First-principles data

formula, symmetry, system, method, surface energy [J/m²]
ZnAlAsSe, Pmm2, (112) surface, DFT (r2SCAN), 0.6